DFT results

[DFT (PBEsol)] CaNiSn (P4/nmm): density = 5.513 g/cm³, mean distance to the nearest neighbour = 2.723 Å, lattice constant a = 4.405 Å, lattice constant c = 6.750 Å, mean distance from the Ni site to its 4 nearest neighbours = 2.561 Å
[r2SCAN meta-GGA] Ag4HgGe2Te7 (Cc): density = 6.249 g/cm³, mean distance to the nearest neighbour = 2.660 Å, lattice constant a = 19.81 Å, lattice constant b = 7.699 Å, lattice constant c = 11.66 Å, β of the conventional cell = 92.92 °